PBEsol ΔSCF on r²SCAN+rVV10 geometries predicts that a surface Zn atom (bonded to 3 F and O, and to Cl of the adsorbate; 1.3 Å below the adsorbate-free surface's top heavy atom) beside reacted TaCl5 (split into Cl4Ta (on F, O and Zn) and Cl (on Zn)) on fluorinated ZnO(10-10) (wurtzite) with F at 11.9 per nm² (at a coverage of 0.75/nm²) (remark: its lab check passed, but had no case like this; the surface is metastable, as it has a lower form; other products may be lower) has a core-level Zn 2p3/2 binding-energy shift (relative to the substrate's own line) of 0.54 eV.
HSE06 ΔSCF on r²SCAN+rVV10 geometries predicts that a Zn atom (in C2H5Zn; bonded to C, and to O of the surface) of the adsorbed product of the step O-H* + ZnEt2 → O-ZnEt* + C2H6 on Si<sub>0.5</sub>Ge<sub>0.5</sub>(100) surface with OH bound to the Si atom and H to the Ge atom of each dimer, on alternating sides of the row (at a coverage of 0.82/nm²) (remark: not checked against measurements; one random arrangement of the alloy; the product may have lower forms) has a core-level Zn 2p3/2 binding-energy shift (relative to Zn bonded to 2 C in gaseous ZnEt2) of -0.81 eV.
HSE06 ΔSCF on r²SCAN+rVV10 geometries gives a Zn atom (bonded to 2 C, and to O of the surface) of intact adsorbed ZnEt2 on (001) facet of monoclinic-phase HfO<sub>2</sub>, fluorinated to 7.6 bridging F per nm² (at a coverage of 0.95/nm²) (remark: not checked against measurements; one of several forms of this termination; the surface is metastable, as it has a lower form) a core-level Zn 2p3/2 binding-energy shift (relative to Zn bonded to 2 C in gaseous ZnEt2) of -1.09 eV.
r²SCAN ΔSCF on r²SCAN+rVV10 geometries predicts that a Zn atom (in CH3Zn; bonded to C, and to 3 Co of the surface) of reacted ZnMe2 (split into CH3Zn (on Co) and CH3 (on Co)) on pristine Co(0001) (at a coverage of 1.19/nm²) (remark: not checked against measurements; other products may be lower) has a core-level Zn 2p3/2 binding-energy shift (relative to Zn bonded to 2 C in gaseous ZnMe2, after adding the adsorbate-free surface's work function) of -2.49 eV, an initial-state part of the Zn 2p3/2 shift (relative to Zn bonded to 2 C in gaseous ZnMe2, after adding the adsorbate-free surface's work function) of 0.71 eV and a final-state (screening) part of the Zn 2p3/2 shift (relative to Zn bonded to 2 C in gaseous ZnMe2, after adding the adsorbate-free surface's work function) of -3.20 eV.